Simulation summary

r²SCAN + T-matrix and Boltzmann transport run on monoclinic gallium(III) oxide, Ir replacing Ga, octahedral Ga site, neutral charge state, defect concentration 1 × 10²⁰ cm⁻³ (remark: this method missed its lab check; the longest shear waves are probably too slow) finished: mode-averaged phonon scattering rate at 1 THz due solely to defect-induced mass disorder = 0.30 ns⁻¹